{"compound": "delafossite AgRhO2", "space_group": "R-3m", "method": "DD-r²SCANH with spin-orbit coupling", "DD-r2SCANH minimum direct gap minus fundamental gap [eV]": 0.29}